Calculated properties

[r²SCAN+rVV10] LaRh3Cu2 [P6/mmm]: calculated density = 9.75 g cm⁻³, E_compound − E_competing phases = 27 meV per atom, crystal binding energy relative to isolated atoms = 5.33 eV/atom, density of states at the Fermi level = 0.71 per eV per atom
[optB86b-vdW] monoclinic Ta2MoS6 [Cm]: formation energy = -1.1 eV/atom
[r²SCAN] tetragonal Rb2SeCl4 [I4/mmm]: compression modulus = 12 GPa
[r²SCAN] trigonal Ag2InGaO4 [P-3m1]: calculated VBM–CBM gap = 0.8 eV
[r²SCAN] monoclinic V9Fe3Ga4 [Pm]: formation energy = -0.2 eV/atom
[r²SCAN] tetragonal Ag2HgSiSe4 [I-4]: formation energy = -0.3 eV/atom
[r²SCAN] monoclinic Nb10C7 [C2/m], neutral V_C defect: net magnetic moment of the vacancy supercell relative to the pristine supercell = 0.00 Bohr magnetons
[r²SCAN] Ti3Os2 [P4/mmm]: calculated density = 11.50 g cm⁻³, E_compound − E_competing phases = 28 meV per atom, crystal binding energy relative to isolated atoms = 6.70 eV/atom, density of states at the Fermi level = 0.54 per eV per atom